In5AlAs4Sb2 [#156] | r2SCAN | VRH shear modulus G: 26.63 GPa | E_VRH: 68.54 GPa | elastic stiffness c11: 92.36 GPa | elastic stiffness c12: 36.11 GPa | elastic stiffness c13: 29.95 GPa | elastic stiffness c33: 105.6 GPa
Rh5Co [#123] | MACE-MPA-0 (machine-learned potential) | VRH shear modulus G: 137.8 GPa | E_VRH: 352.5 GPa | elastic stiffness c11: 480.5 GPa | elastic stiffness c12: 122.7 GPa | elastic stiffness c13: 199.7 GPa | elastic stiffness c33: 387.9 GPa
NbIrCu4 [#216] | PET-OMat-S (machine-learned potential) | VRH shear modulus G: 83.81 GPa | E_VRH: 219.3 GPa | elastic stiffness c11: 314.6 GPa | elastic stiffness c12: 128.3 GPa | elastic stiffness c44: 78.12 GPa | Poisson's ratio ν_H in the Hill approximation: 0.308
NbAs [I41md], on the lattice of NbP | r2SCAN | VRH shear modulus G: 113.1 GPa | E_VRH: 295.9 GPa | elastic stiffness c11: 402.8 GPa | elastic stiffness c12: 229.4 GPa | elastic stiffness c13: 191.7 GPa | elastic stiffness c33: 315.5 GPa
LaAu [#221] | PET-OMat-S (machine-learned potential) | VRH shear modulus G: 21.33 GPa | E_VRH: 57.81 GPa | relative energy vs. the Pnma polymorph: 50.86 meV atom⁻¹ | Poisson's ratio ν_H in the Hill approximation: 0.355 | polycrystalline longitudinal sound velocity: 3.038 km/s | speed of sound (shear waves, polycrystal): 1.442 km/s
Co4Cu3Al [Cm] | MACE-MPA-0 (machine-learned potential) | VRH shear modulus G: 65.65 GPa | E_VRH: 172.1 GPa | Poisson's ratio ν_H in the Hill approximation: 0.310 | polycrystalline longitudinal sound velocity: 5.418 km/s | speed of sound (shear waves, polycrystal): 2.841 km/s | Debye temperature Θ_D from the average sound velocity: 418.3 K
V8CrFe3 [#12] | MACE-MPA-0 (machine-learned potential) | VRH shear modulus G: 68.01 GPa | E_VRH: 179.9 GPa | Poisson's ratio ν_H in the Hill approximation: 0.323 | polycrystalline longitudinal sound velocity: 6.135 km/s | speed of sound (shear waves, polycrystal): 3.137 km/s | Debye temperature Θ_D from the average sound velocity: 450.2 K
CsTcF6 [#166] | PET-MAD-S 1.6 (machine-learned potential) | VRH shear modulus G: 4.60 GPa | E_VRH: 12.46 GPa | elastic stiffness c11: 23.39 GPa | elastic stiffness c12: 10.30 GPa | elastic stiffness c13: 9.91 GPa | elastic stiffness c33: 22.13 GPa